First-principles data

PET-OMat-S (machine-learned potential) predicts that an In<sub>Pb</sub> center (site 1 of 2) in NaScPb<sub>2</sub>O<sub>6</sub> in R3 (on 1 of 6 sublattice sites) has a substitution energy of -0.29 eV. DFT (LDA) predicts that a Cd<sub>Mg</sub> center in magnesium aluminum oxide in Cmcm (on 1 of 6 sublattice sites) (remark: doubtful: it includes the strain energy of another functional's geometry) has a substitution energy of 4.17 eV. BEEF-vdW gives a Mg<sub>Au</sub> center in CuPd<sub>6</sub>AuSn<sub>4</sub> in P-3m1 (on 1 of 4 sublattice sites) (remark: doubtful: it includes the strain energy of another functional's geometry) a substitution energy of -1.07 eV. DFT (r2SCAN) predicts that a Pt<sub>Ni</sub> center in PdCo<sub>2</sub>NiGe<sub>2</sub> in P3m1 (on 1 of 6 sublattice sites) (remark: doubtful: the cells may differ in a second way, such as a distortion that only some of them made, so their differences needn't come from the stated change) has a substitution energy of -0.89 eV. DFT (PBEsol) gives a Ra<sub>Cs</sub> center in Cs<sub>2</sub>ThBrI<sub>5</sub> in I4mm (on 1 of 8 sublattice sites) a substitution energy of 0.73 eV. hybrid DFT (HSE06) predicts that a Ga<sub>In</sub> center (site 1 of 2) in In<sub>3</sub>AlAs<sub>4</sub> in Amm2 (on 1 of 12 sublattice sites) (remark: doubtful: it includes the strain energy of another functional's geometry) has a substitution energy of -0.14 eV. r2SCAN+rVV10 gives a Pd<sub>Au</sub> center (site 1 of 2) in Sr<sub>4</sub>Au<sub>3</sub>Bi in I4/mmm (on 1 of 15 sublattice sites) a substitution energy of 0.71 eV. DFT (r2SCAN) gives a Sn<sub>Sb</sub> center in Al<sub>4</sub>As<sub>3</sub>Sb in Amm2 (on 1 of 4 sublattice sites) (remark: doubtful) a substitution energy of 1.41 eV. DFT (PBEsol) gives a Se<sub>O</sub> center (next to 2 Ta) in calcium pyrotantalate in Fd-3m (on 1 of 28 sublattice sites) a substitution energy of 5.83 eV. DFT (r2SCAN) predicts that an In<sub>Ge</sub> center (site 1 of 3) in La<sub>2</sub>Ni<sub>3</sub>MnGe<sub>4</sub> in P-4m2 (on 1 of 16 sublattice sites) has a substitution energy of 0.77 eV. DFT (PBEsol) gives a Ge<sub>Bi</sub> center in CsLi<sub>2</sub>BiBr<sub>6</sub> in R-3 (on 1 of 4 sublattice sites) a substitution energy of 1.31 eV. BEEF-vdW predicts that Sn substituting for In (site 2 of 3) in BiIn3Se6 in P21/m (1 in 12) (remark: doubtful: it includes the strain energy of another functional's geometry) has a substitution energy of 0.57 eV. DFT (PBEsol) gives Au substituting for Cu (site 3 of 3) in AgCu3Zn4 in P4/mmm (1 in 12) a substitution energy of -0.17 eV. DFT (r2SCAN) predicts that Nb substituting for Ta (next to 5 Ru and 3 Ta) in Ta2Ru in P-3m1 (1 in 24) has a substitution energy of 0.17 eV. optB86b-vdW predicts that a Ge<sub>As</sub> center in chalcopyrite zinc tin arsenide (on 1 of 16 sublattice sites) (remark: doubtful: it includes the strain energy of another functional's geometry) has a substitution energy of 0.82 eV. r2SCAN+D3(BJ) gives a C<sub>N</sub> center in Zr<sub>4</sub>PN<sub>2</sub> in Cmcm (on 1 of 8 sublattice sites) a substitution energy of 1.58 eV. hybrid DFT (HSE06) gives a Te<sub>As</sub> center (site 3 of 3) in Al<sub>5</sub>BN<sub>3</sub>As<sub>3</sub> in P3m1 (on 1 of 12 sublattice sites) a substitution energy of 1.53 eV. DFT (PBEsol) predicts that a Ga<sub>Si</sub> center (site 3 of 4) in Pt<sub>3</sub>Ni<sub>3</sub>Ge<sub>2</sub>Si<sub>4</sub> in Pmm2 (on 1 of 16 sublattice sites) has a substitution energy of -0.16 eV. hybrid DFT (HSE06) predicts that a Zn<sub>Mn</sub> center in LaMnSiN in P4/nmm (on 1 of 8 sublattice sites) (remark: doubtful: it includes the strain energy of another functional's geometry) has a substitution energy of -0.58 eV. DFT (LDA) gives a S<sub>P</sub> center in Ga<sub>4</sub>NP<sub>2</sub>As in P-4m2 (on 1 of 8 sublattice sites) (remark: doubtful: it includes the strain energy of another functional's geometry) a substitution energy of -0.22 eV. DFT (r2SCAN) predicts that a Mg<sub>Mn</sub> center in LaMnAl<sub>3</sub> in R-3m (on 1 of 7 sublattice sites) has a substitution energy of 2.70 eV. SevenNet-l3i5 (machine-learned potential) gives a Hg<sub>Ga</sub> center (site 2 of 2) in β-digallium triselenide (on 1 of 20 sublattice sites) a substitution energy of 1.39 eV. DFT (PBEsol) gives a Sc<sub>Ca</sub> center in SrCaGaSi in Amm2 (on 1 of 7 sublattice sites) (remark: doubtful: it relaxed to a cell whose proportions differ from the given one's by over 8%) a substitution energy of 0.22 eV. r2SCAN+D3(BJ) gives Rh substituting for Hf in HfSe3 in P21/m (1 in 8) a substitution energy of 4.99 eV. PET-MAD-S 1.6 (machine-learned potential) predicts that B substituting for Si (site 3 of 5) in Ta3Si5C8 in Pm (1 in 10) has a substitution energy of 1.09 eV. DFT (r2SCAN) predicts that Cu substituting for Ni in YRh2NiB in P2/m (1 in 6) (remark: doubtful: it includes the strain energy of another functional's geometry) has a substitution energy of 0.77 eV. r2SCAN+D3(BJ)-ATM predicts that a Si<sub>As</sub> center in AlB<sub>3</sub>P<sub>3</sub>As in Pm (on 1 of 8 sublattice sites) has a substitution energy of 0.84 eV. DFT (r2SCAN) gives a Fe<sub>Mo</sub> center in V<sub>7</sub>Mo in R-3m (on 1 of 4 sublattice sites) a substitution energy of 0.11 eV. DFT (r2SCAN) gives an Ag<sub>Pt</sub> center (next to 8 Al and 2 Cu) in RhPt<sub>2</sub>CuAl<sub>8</sub> in P422 (on 1 of 4 sublattice sites) a substitution energy of 2.72 eV. TM gives an Au<sub>Ta</sub> center in tantalum(V) oxide in Cmmm (on 1 of 8 sublattice sites) a substitution energy of 12.20 eV. MACE-MPA-0 (machine-learned potential) predicts that an Au<sub>Pd</sub> center (site 2 of 3) in La<sub>2</sub>Pd<sub>4</sub>BiSb<sub>3</sub> in P-4m2 (on 1 of 16 sublattice sites) has a substitution energy of 0.67 eV. MACE-MPA-0 (machine-learned potential) predicts that an Au<sub>Ni</sub> center (5-fold site) in YNi<sub>3</sub>Si<sub>3</sub> in I4/mmm (on 1 of 12 sublattice sites) has a substitution energy of 1.08 eV.